Computed values

Task: estimate the r²SCAN with HSE06 band edges result for interstitial Cl in β-Ga2O3 (space group C2/m) (in the growth that favours it most).
Answer: E$_{form}$ at the VBM (q = +1) 3.11 eV, E$_{form}$ at the VBM (q = 0) 6.30 eV and E$_{form}$ at the VBM (q = -1) 8.68 eV

Q: What does r²SCAN+rVV10 with HSE06 band edges give for Se vacancy in CdSc2Se4 (space group Fd-3m) (in the growth that favours it most) (remark: further charges may be stable)?
A: The E$_{form}$ at the VBM (q = +2) is -0.25 eV and the E$_{form}$ at the VBM (q = 0) is 1.76 eV.

Task: estimate the r²SCAN with HSE06 band edges result for a $\mathrm{V_{N}}$ center in Li$_2$Mg$_2$P$_3$O$_9$N (space group P2$_1$3, no. 198) (host decomposition products as atomic reservoirs).
Answer: E$_{form}$ at the VBM (q = +3) -5.18 eV, E$_{form}$ at the VBM (q = +1) -0.39 eV, E$_{form}$ at the VBM (q = 0) 4.17 eV, E$_{form}$ at the VBM (q = -1) 8.96 eV, E$_{form}$ at the VBM (q = -2) 14.91 eV and E$_{form}$ at the VBM (q = -3) 20.96 eV

Task: estimate the r²SCAN with HSE06 band edges result for a $\mathrm{V_{Ga}}$ center in Cu$_2$GaBS$_4$ (space group I-4, no. 82) (at the chemical potential limit most favorable to the defect) (remark: further charges may be stable).
Answer: E$_{form}$ at the VBM (q = +1) 2.63 eV and E$_{form}$ at the VBM (q = -3) 5.31 eV